Computed values

(101)-oriented α-cristobalite SiO2 with a single-silanol surface concentration of 4.9 × 10¹⁴ cm⁻², surface O atom (bonded to H and Si, and to Al of the adsorbate; donating an H bond to O; 0.1 Å below the adsorbate-free surface's top heavy atom) beside intact adsorbed Al(iBu)3, θ = 0.61 nm⁻² by r²SCAN ΔSCF on r²SCAN+rVV10 geometries (remark: its lab check passed, but had no case like this) -> O 1s BE (vs. E_vac of the adsorbate-free surface, one-point calibration to experiment) 539.16 eV, O 1s CLS relative to the substrate component 1.18 eV, O 1s XPS shift due to initial-state effects, measured from the substrate's own peak 1.08 eV, screening component of the substrate-referenced oxygen 1s binding-energy shift 0.10 eV